We ran r²SCAN on ScZr2Ru (Immm) and found that its absolute value of the nuclear quadrupole coupling constant of zirconium is 31.6 MHz, its frequency of the uppermost Zr NQR line is 9.33 MHz, its principal EFG component V_zz at the Ru site is -7.90 ×10²¹ V/m², its EFG asymmetry (Ru) is 0.72, its absolute value of the nuclear quadrupole coupling constant of ruthenium is 87.8 MHz and its frequency of the uppermost Ru NQR line is 24.3 MHz. We ran r²SCAN on MgZn2S3 (Cmc21) and found that its absolute value of the nuclear quadrupole coupling constant of zinc is 0.273 MHz and its frequency of the uppermost Zn NQR line is 0.080 MHz.